DFT results

r2SCAN with HSE06 band edges run on tetragonal NbYO4 (I41/a), interstitial niobium, under the most favorable growth conditions for the defect finished: E_f(q = +5, EF = E_VBM) = -13.50 eV, E_f(q = +4, EF = E_VBM) = -10.35 eV, E_f(q = +3, EF = E_VBM) = -7.51 eV, E_f(q = +2, EF = E_VBM) = -4.22 eV, E_f(q = +1, EF = E_VBM) = -0.73 eV, E_f(q = 0, EF = E_VBM) = 3.65 eV
r2SCAN+rVV10 with HSE06 band edges run on I-42d CdSnAs2(100) on Pbca PdSe2(001) (remark: this method missed its lab check) finished: conduction band offset Ec(CdSnAs2) − Ec(PdSe2) = -0.42 eV